{"formula": "TlMgScCl6", "sg": "P312", "xc": "PET-OMat-S (machine-learned potential)", "softest optical mode frequency at q = 0 (negative if unstable) [cm-1]": 35.33}
{"formula": "SrMoF6", "sg": "P312", "xc": "DFT (r2SCAN)", "remark": "doubtful", "softest optical mode frequency at q = 0 (negative if unstable) [cm-1]": -51.36}
{"formula": "CoNiCu", "sg": "I4mm", "xc": "HISS", "softest optical mode frequency at q = 0 (negative if unstable) [cm-1]": 144.6}
{"formula": "Sr5ZnO6", "sg": "C2/m", "xc": "MACE-MPA-0 (machine-learned potential)", "softest optical mode frequency at q = 0 (negative if unstable) [cm-1]": -114.4}
{"formula": "CsCaSbCl6", "sg": "P312", "xc": "DFT (r2SCAN)", "softest optical mode frequency at q = 0 (negative if unstable) [cm-1]": 29.38, "average high-frequency dielectric constant": 2.711, "isotropically averaged refractive index n(λ → ∞)": 1.646, "birefringence (ne − no)": -0.106}
{"formula": "Hf2ZrRh", "sg": "P4/mmm", "case": "-1.6% axial strain in the [110] direction", "xc": "hybrid DFT (HSE06)", "softest optical mode frequency at q = 0 (negative if unstable) [cm-1]": 75.99}
{"formula": "PbSiO4", "sg": "Cmmm", "xc": "DFT (PBEsol)", "softest optical mode frequency at q = 0 (negative if unstable) [cm-1]": 65.82}
{"formula": "Cs4AuCuAs2", "sg": "C2/m", "xc": "PET-MAD-S 1.6 (machine-learned potential)", "softest optical mode frequency at q = 0 (negative if unstable) [cm-1]": 37.11}